r2SCAN+rVV10//rev-vdW-DF2 predicts that the reaction chd* → cyclo[CH2CHCHCHCHCH]* + H* on Ru(0001) precovered with 1.9 (MeCp) per nm² (1.59 nm² cell, chd: 1,3-cyclohexadiene) (remark: the same calculation in rev-vdW-DF2 missed its lab check on clean surfaces' barriers; any barrier to entering the layer is left out) has a saddle-point energy with respect to the gaseous reactant of -2.21 eV. binary-encounter-Bethe (BEB) theory on G0W0 levels//ωB97X-D3(BJ) gives gaseous Ru(EtCp)2 (name: bis(ethylcyclopentadienyl)ruthenium) (remark: not checked against measurements) a 50 eV total electron ionisation (EI) cross-section of 42.5 Å², a 70 eV total electron ionisation (EI) cross-section of 44.3 Å², a 100 eV total electron ionisation (EI) cross-section of 42.7 Å², a 200 eV total electron ionisation (EI) cross-section of 33.5 Å², a 500 eV total electron ionisation (EI) cross-section of 19.5 Å² and a 1000 eV total electron ionisation (EI) cross-section of 11.8 Å². rev-vdW-DF2 predicts that the band of the umbrella of CH3 bonded to C (mixed with the wag of CH2 bonded to C and N; 2 modes per cell) at the reacting site before the step N-Hf(NH2)(NEtMe)2* + NH3 → N-Hf(NH2)2(NEtMe)* + HNEtMe (earlier: Hf(NEtMe)4 binds at N-H and loses NEtMe as HNEtMe, then NH3 replaces the grafted group's NEtMe with NH2, releasing HNEtMe) on β-Si3N4(0001) covered with NH2 (6.0 nm⁻²) and NH (6.0 nm⁻²) (cell area 1.5 nm²) (remark: not checked against measurements) has an infrared intensity per cell for polarization perpendicular to the surface of 0.3 km/mol. PBEsol ΔSCF on r2SCAN+rVV10 geometries predicts that a C atom (in a molecule with no bond to the surface; bonded to 2 H, O and C; one of 3 alike) of intact adsorbed B(OEt)3 on OH-terminated α-cristobalite SiO2(101) bearing 4.9 single Si–OH groups per square nanometer (surface coverage 0.61 nm⁻²) (remark: not checked against measurements) has a core-level C 1s binding-energy shift (relative to C bonded to 2 H, O and C in gaseous B(OEt)3) of 0.39 eV. harmonic transition-state theory on rev-vdW-DF2 predicts that the surface reaction CH3C(O)CHCCCH* + O* ⟶ CH2C(O)CHCCCH* + OH* on the Rh(100) slab (remark: this method missed its lab check on barriers) has a log₁₀(k1/s⁻¹), forward step, per site with θ = 1 for each adsorbed reactant, T = 200 °C of 4.3, a log₁₀(k1/s⁻¹), forward step, per site with θ = 1 for each adsorbed reactant, T = 300 °C of 5.7, a log₁₀(k1/s⁻¹), forward step, per site with θ = 1 for each adsorbed reactant, T = 400 °C of 6.6 and a log₁₀(k_−1/s⁻¹), reverse step, per site with θ = 1 for each reacting adsorbate, T = 300 °C of 4.6. hybrid DFT (HSE06) predicts that a H interstitial defect adjacent to Ti on the Hf site in hafnium silicate (No. 141) (charge 0, spin 1/2, about C1 symmetry, nucleus: O with 1 Si at 1.62 Å, 1 Ti at 2.14 Å and 1 Hf at 2.23 Å, 2.14 Å from the atom with the most spin) (remark: the sign means little, as η is near 1) has a ¹⁷O quadrupolar coupling constant CQ of 2.87 MHz and an electric field gradient asymmetry parameter of 0.97. binary-encounter-Bethe (BEB) theory on G0W0 levels//ωB97X-D3(BJ) predicts that gaseous PbMe4 (name: tetramethyllead) (remark: this method missed its lab check; too low, as an outer core shell is left out) has a peak total electron-impact ionisation cross-section of 17.9 Å². DFT (r2SCAN) predicts that a H interstitial defect in alpha-beryllium oxide (μ_tot(q = +1) = 0 μB, μ_tot(q = 0) = 1 μB, q = +1 in a metastable atomic configuration) (remark: one charge is never the lowest (negative U); from an extrapolated curve; such values missed their lab check) has a reorganisation energy λ for q = 0, starting at the q = +1 equilibrium geometry of 4.16 eV.